First-principles data

- ordered Sn₀.₇₅Ge₀.₂₅O (Cm): DFT-LDA (remark: doubtful: it includes the strain energy of another functional's geometry) formation energy -1.18 eV/atom
- TaMo4 (Fmmm): PET-MAD-S 1.6 (machine-learned potential) volume 16.2 Å³/atom
- ordered Sc₀.₂₅In₀.₇₅N (Cm), under biaxial strain of +0.8% in the (001) plane: PET-OMat-S+D3(BJ) (machine-learned potential) energy relative to the unstrained cell 1.258 meV/atom, mean in-plane stress, positive in tension 1.613 GPa
- AlCuMo₃Nb₃ (R3): DFT (PBE) density of states within about 0.2 eV of the Fermi level 1.017 states/eV per atom
- NbZrHf₂O₈ (Amm2), under biaxial strain of +0.5% in the (010) plane: DFT (PBEsol) lattice constant a 3.574 Å, lattice constant b 7.084 Å, lattice constant c 10.26 Å, density 8.558 g/cm³, mean distance to the nearest neighbour 2.049 Å, shortest distance from Nb to its first shell of neighbours 2.022 Å
- rhombohedral TiBaO₃ (R3m), under biaxial strain of +1.6% in the (0001) plane, other dimensions fixed: DFT-LDA energy relative to the unstrained cell 7.501 meV/atom, mean in-plane stress, positive in tension 5.893 GPa
- TaVS2Se2 (P3m1), on the lattice of TaMoS2Se2: vdW-DF2 density of states within about 0.2 eV of the Fermi level 0.572 states/eV per atom, spin polarisation near the Fermi level -13.52 %, largest spin moment on one atom 0.955 μB
- ordered Sn₀.₅Si₀.₅C (P3m1): DFT (PBE) calculated smallest direct gap 1.867 eV
- BiCuH₄ (Cmmm): optB88-vdW volume 11.5 Å³/atom
- LaBiFe2O6 (R32), no spin: WC density of states within about 0.2 eV of the Fermi level 1.202 states/eV per atom
- ordered Hf₀.₄Ti₀.₆N (R3̄m), under biaxial strain of -1% in the (0001) plane: CHGNet 0.3.0 (machine-learned potential) volume 10.4 Å³/atom
- AlB2N3 (Cmc21), +1.6% biaxial strain in the (010) plane, other dimensions held: TPSS calculated smallest direct gap 4.796 eV